Computed values

Q: What does DFT (r2SCAN) give for BaGe$_{2}$O$_{2}$N$_{2}$ [Pbcn]?
A: The calculated energy band gap is 3.9 eV.

Task: estimate the hybrid DFT (HSE06) result for HgZnPdF6 [P-31c].
Answer: calculated energy band gap 3.2 eV

Task: estimate the hybrid DFT (HSE06) result for MgGaBi [Pnma].
Answer: calculated energy band gap 0.0 eV

Q: What does GW (G₀W₀@r2SCAN) give for orthorhombic NbO(PO4) [Pnma]?
A: The calculated energy band gap is 4.3 eV.

Task: estimate the r2SCAN+U result for Mn$_{3}$Sn(PO$_{4}$)$_{6}$ [P1].
Answer: calculated energy band gap 0.2 eV

Q: What does hybrid DFT (HSE06) give for Pr2TmCuS5 [Cmc21] (remark: 4f levels left out)?
A: The calculated energy band gap is 0.9 eV.

Q: What does hybrid DFT (HSE06) give for NH4BPO4F [P213]?
A: The calculated energy band gap is 7.8 eV.

Q: What does r2SCAN+rVV10 give for Cs$_{3}$CdCl$_{5}$ [I4/mcm]?
A: The calculated energy band gap is 4.1 eV.

Q: What does hybrid DFT (HSE06) give for C$_{18}$H$_{28}$CoN$_{6}$O$_{12}$ [P-1]?
A: The calculated energy band gap is 3.8 eV.

Task: estimate the r2SCAN+rVV10 result for C$_{11}$H$_{17}$N$_{3}$O$_{4}$S [P-1].
Answer: calculated energy band gap 2.6 eV

Q: What does DFT (r2SCAN) give for CaZnP$_{14}$ [Pnma]?
A: The calculated energy band gap is 1.4 eV.

Q: What does DFT (r2SCAN) give for Rb3BiV2O8 [P-3m1]?
A: The calculated energy band gap is 3.7 eV.

Task: estimate the hybrid DFT (HSE06) result for C$_{4}$H$_{5}$LiO$_{6}$ [P2$_{1}$].
Answer: calculated energy band gap 6.3 eV

Task: estimate the hybrid DFT (HSE06) result for Mg2ScTaO6 [R3].
Answer: calculated energy band gap 6.1 eV

Q: What does hybrid DFT (HSE06) give for RbKPbO$_{3}$ [C2/c]?
A: The calculated energy band gap is 2.9 eV.

Task: estimate the hybrid DFT (HSE06) result for Fr2PCl5 [I4mm].
Answer: calculated energy band gap 3.9 eV